DFT results

Compound & System & Theory & Remark & Result \\
\hline
Ru at the coherent interface of Rh(111) with Ru(0001) & substituting for Rh 3.3 Å from the interface plane, one solute atom per 0.75 nm², matched at 1:1 surface cells, rotated by 0°, Ru strained by -0.6% and -0.6% & DFT (r2SCAN) & not checked against measurements; an idealized interface, with no sites tried inside the Ru & ΔE$_{seg}$ (bulk Rh substitutional reference, negative = exothermic segregation) 0.08 eV \\
Cr at the Rh/β-Si$_{3}$N$_{4}$ coincidence phase boundary, (111) plane of Rh against (0001) plane of β-Si$_{3}$N$_{4}$ & one solute atom per 1.56 nm², matched at 25:3 surface cells, rotated by 30°, Si3N4 strained by 2% and 2% & DFT (r2SCAN) & not checked against measurements; an idealized interface, with no sites tried inside the Si3N4 & min E$_{seg}$ vs. substitutional solute in bulk Rh (E$_{seg}$ < 0: segregation favored) -0.39 eV \\
Mn at the Rh(111)/bilayer graphene coincidence interface & one solute atom per 0.81 nm², matched at 13:16 surface cells, rotated by 13.9°, graphene strained by -1.6% and -1.6% & RPBE+D4 & not checked against measurements; an idealized interface, with no sites tried inside the graphene; its dispersion energy is unsure; its electronic state is unsure & min E$_{seg}$ vs. substitutional solute in bulk Rh (E$_{seg}$ < 0: segregation favored) -0.25 eV \\